Computed values

Ru4GeSi3 [R3] | revTPSS (remark: doubtful: the gap is so narrow that the bands may be inverted) | conduction-band effective mass 1.05 m₀
AlInN5Sc3 [Imm2] | PBE (remark: doubtful) | conduction-band effective mass 0.41 m₀